Calculated properties

MACE-MPA-0 (machine-learned potential) predicts that WPd4 in I4/m has an energy of formation of -0.1 eV/atom.

PET-OMAD-S (machine-learned potential) gives a nanosheet of SnGeSe3 in #14 (1 layer thick) (remark: doubtful: it includes the strain energy of another functional's geometry) an energy of formation of -0.3 eV/atom.

HSE06 predicts that tripotassium hydrogen diselenate in #12 has an energy of formation of -1.3 eV/atom.

HSE06 predicts that Sc2AsTe in #194 (remark: doubtful: it includes the strain energy of another functional's geometry) has an energy of formation of -1.6 eV/atom.

MACE-MPA-0+D3(BJ) (machine-learned potential) predicts that a nanosheet of ordered In0.5Al0.5Cl3 in #5 (1 layer thick) has an energy of formation of -1.5 eV/atom.

LDA predicts that Ni2RhSc3 in #123 (remark: doubtful: it includes the strain energy of another functional's geometry) has an energy of formation of -0.7 eV/atom.

optB88-vdW predicts that Nb2Ni7 in C2/m (remark: doubtful: it includes the strain energy of another functional's geometry) has an energy of formation of -0.3 eV/atom.

MACE-MPA-0 (machine-learned potential) predicts that Al4GaIn3Sb7As in #6 has an energy of formation of -0.2 eV/atom.

WC predicts that RbCl2F in P4/mmm has an energy of formation of -1.6 eV/atom.

optB88-vdW predicts that MnAuSe4 in P2/m (remark: doubtful: it includes the strain energy of another functional's geometry) has an energy of formation of -0.2 eV/atom.

LAK predicts that Cd2Hg2SSe3 in Amm2 (remark: doubtful: it includes the strain energy of another functional's geometry) has an energy of formation of -0.4 eV/atom.

PBEsol gives TaWN2 in Cmc21 an energy of formation of -0.8 eV/atom.

HSE06 predicts that NiBi2SrBaTe2O12 in #146 has an energy of formation of -1.6 eV/atom.

PBEsol gives Y3NdS6 in #11 an energy of formation of -2.2 eV/atom.

optB88-vdW predicts that MgRuNiAl in F-43m (remark: doubtful: it includes the strain energy of another functional's geometry) has an energy of formation of -0.4 eV/atom.

r2SCAN predicts that Y4N2Te3 in #12 has an energy of formation of -1.8 eV/atom.